Computed values

With harmonic transition-state theory on RPBE//rev-vdW-DF2, we obtain for the reaction CHCHCCH(O)CH2CH2CC* + O* → CCHCCH(O)CH2CH2CC* + OH* on the Ir(100) surface a lg(k_f/s⁻¹) at 200 °C, site-normalised, unit coverages of 5.0, a lg(k_f/s⁻¹) at 300 °C, site-normalised, unit coverages of 6.4, a lg(k_f/s⁻¹) at 400 °C, site-normalised, unit coverages of 7.5 and a log10 of the reverse reaction rate per site in s⁻¹ at unit coverages and 300 °C of 8.4.

Calculations on one H2O molecule in La2Si2O7 (amorphous) (diffusion bottleneck in a single cell, its center 1.57 Å from the closest atom of the guest-free glass, closest contact d(H–O) = 1.39 Å) with rev-vdW-DF2 on r2SCAN+rVV10 geometries (remark: not checked against measurements; a learned potential made the glass; bonds of the glass change; for the intact gas, which may also react with the glass; what the saddle joins is unconfirmed; the barrier is only a lower bound for its path; a lower path may be missing) yield an energy barrier for permeation from the gas phase to the highest saddle point on the most favourable path through the glass of 0.93 eV and a diffusion energy barrier ΔE_diff (top of the easiest pathway through the glass, with the lowest-energy site as zero) of 1.86 eV.

With RPBE, we obtain for Sn-for-Al substitution at the (112)[1-10] symmetric tilt grain boundary in the θ phase CuAl2 (0.83 nm² per solute atom) (remark: not checked against measurements) a solute binding energy at the most stable site relative to a substitutional site in bulk CuAl2, negative if bound of -0.23 eV.

Calculations on polar orthorhombic (Pca21) ZrO2 with La on 6.25% of the cation sites and Nb on 6.25% of the cation sites ((001) film with ε_xx = ε_yy = -2% in the film plane, one Zr28La2Nb2O64 SQS supercell, homogeneous reversal via space group Pbcm, O atoms traversing the cation planes) with r2SCAN+rVV10 yield a transition-state volume per cation of 33.38 Å3 and a calculated E_gap (at the transition state) of 3.64 eV.